Computed values

Within DFT (LDA), Al substituting for Ga (site 3 of 3) in Y2CoGa8 [Cmmm] (1 in 24) is found to have a DOS near EF (about ±0.4 eV) of 0.323 states/eV per atom.
A neutral C interstitial in AlVC2 [P63mc] (32-atom cell) was studied in DFT-PBEsol, where its largest host-atom relaxation distance equals 0.861 Å.
Within DFT-PBE, the (001) orthorhombic LiO2 surface (3.9 Å thick layer) is found to have a vacuum work function of 4.24 eV.
Within PBE+D3, Na3AsS4 [P-421c] is found to have a hole effective mass mh* harmonically averaged over directions of 0.967 m_0.